DFT results

Y2ScAlO6 [R-3], +1.6% uniaxial strain along [0001] by PBEsol => mean atomic volume 11 Å³/atom
Ni7Pd9 [I4/mmm] by MACE-MPA-0 (machine-learned potential) => mean atomic volume 14 Å³/atom
CaLaAuGa [P-43m] by r²SCAN => mean atomic volume 26 Å³/atom
Ti2In3 [P4/m] by HISS => mean atomic volume 19 Å³/atom